Calculated properties

Task: estimate the CCSD(T)//ωB97X-D3(BJ) result for the gas-phase protolysis IrCp(CO)2 + HI → IrI(CO)2 + CpH (remark: the same calculation in ωB97M-V missed its lab check on transition metals' reaction enthalpies).
Answer: Δ$_{r}$H(298 K) 80.6 kJ mol⁻¹

Task: estimate the ωB97M(2)//PBE0-D3(BJ) result for the gas-phase reaction Zr(NEtMe)4 + NH3 → Zr(NH2)(NEtMe)3 + HNEtMe (remark: not checked against measurements).
Answer: ΔH$_{rxn}$ at 298 K 2.9 kJ mol⁻¹